Calculated properties

With r²SCAN, we obtain for L12 TaRh$_{3}$ a mass per unit volume of 14.10 g/cm^3, an energy relative to competing phases of -104 meV per atom, a cohesive energy (E$_{coh}$) of 6.72 eV per atom and a density of states at the Fermi energy of 0.47 per eV per atom.
Calculations on CaHg$_{4}$ in I4/m, No. 87 with r2SCAN+rVV10 yield a mass per unit volume of 11.68 g/cm^3, an energy relative to competing phases of 22 meV per atom, a cohesive energy (E$_{coh}$) of 1.38 eV per atom and a density of states at the Fermi energy of 0.36 per eV per atom.
With r²SCAN, we obtain for YPtGa in Pnma, No. 62 a mass per unit volume of 10.07 g/cm^3, an energy relative to competing phases of -74 meV per atom, a cohesive energy (E$_{coh}$) of 5.41 eV per atom and a density of states at the Fermi energy of 0.52 per eV per atom.
Calculations on Y3Bi2Se in P-3m1 with r²SCAN yield a mass per unit volume of 7.31 g/cm^3, an energy relative to competing phases of 19 meV per atom, a cohesive energy (E$_{coh}$) of 4.65 eV per atom and a density of states at the Fermi energy of 0.29 per eV per atom.
Calculations on BaLaO in P4/nmm with r2SCAN+rVV10 yield a mass per unit volume of 4.22 g/cm^3, an energy relative to competing phases of 45 meV per atom, a cohesive energy (E$_{coh}$) of 5.13 eV per atom and a density of states at the Fermi energy of 0.57 per eV per atom.
Experiment gives CaGa2As2 (trigonal) a density of 4.793 g/cm³ (200 K, calculated from X-ray cell). With r²SCAN, we obtain for CaGa$_{2}$As$_{2}$ in P2/m, No. 10 a mass per unit volume of 4.79 g/cm^3, an energy relative to competing phases of 8 meV per atom and a cohesive energy (E$_{coh}$) of 3.47 eV per atom.
Calculations on Mg$_{2}$TaN$_{3}$ in Cmc2$_{1}$, No. 36 with r²SCAN yield a mass per unit volume of 5.70 g/cm^3, an energy relative to competing phases of 53 meV per atom and a cohesive energy (E$_{coh}$) of 5.56 eV per atom.
Calculations on Ba5Nb3O13 in P63/m with GGA-PBEsol yield a mass per unit volume of 4.95 g/cm^3 and an energy relative to competing phases of 97 meV per atom.
Measurements on AgInTe2 (I-42d) find a density of 6.12 g/cm³ (chalcopyrite, X-ray) and a cohesive energy of 2.68 eV per atom (heat of atomization). With r2SCAN+rVV10, we obtain for AgInTe$_{2}$ in I$\bar{4}$2d, No. 122 a mass per unit volume of 5.93 g/cm^3, an energy relative to competing phases of -20 meV per atom and a cohesive energy (E$_{coh}$) of 3.03 eV per atom.
With r²SCAN, we obtain for Fe$_{11}$Co$_{5}$ in Pm$\bar{3}$m, No. 221 a mass per unit volume of 8.27 g/cm^3, an energy relative to competing phases of 10 meV per atom, a cohesive energy (E$_{coh}$) of 4.83 eV per atom and a density of states at the Fermi energy of 0.42 per eV per atom.
Calculations on cubic antiperovskite K$_{3}$AuO with r²SCAN yield a mass per unit volume of 3.85 g/cm^3, an energy relative to competing phases of 12 meV per atom and a cohesive energy (E$_{coh}$) of 2.59 eV per atom.
With r²SCAN, we obtain for Ru8Os in I4/mmm a mass per unit volume of 13.54 g/cm^3, an energy relative to competing phases of 127 meV per atom, a cohesive energy (E$_{coh}$) of 6.38 eV per atom and a density of states at the Fermi energy of 1.09 per eV per atom.
With rev-vdW-DF2, we obtain for In$_{3}$Te$_{2}$Se$_{2}$ in C2/m, No. 12 a mass per unit volume of 6.34 g/cm^3, an energy relative to competing phases of 17 meV per atom and a density of states at the Fermi energy of 0.23 per eV per atom.
With r²SCAN, we obtain for Ti$_{5}$BSb$_{3}$ in P6$_{3}$/mcm, No. 193 a mass per unit volume of 6.76 g/cm^3, an energy relative to competing phases of 2 meV per atom, a cohesive energy (E$_{coh}$) of 4.81 eV per atom and a density of states at the Fermi energy of 0.37 per eV per atom.
With r²SCAN, we obtain for LaMg$_{4}$Ni in P$\bar{6}$2m, No. 189 a mass per unit volume of 3.60 g/cm^3, an energy relative to competing phases of 38 meV per atom, a cohesive energy (E$_{coh}$) of 2.69 eV per atom and a density of states at the Fermi energy of 0.62 per eV per atom.
With r2SCAN+rVV10, we obtain for Ge$_{2}$Sb$_{2}$Se$_{5}$ in P$\bar{3}$m1, No. 164 a mass per unit volume of 5.81 g/cm^3, an energy relative to competing phases of 41 meV per atom and a cohesive energy (E$_{coh}$) of 3.25 eV per atom.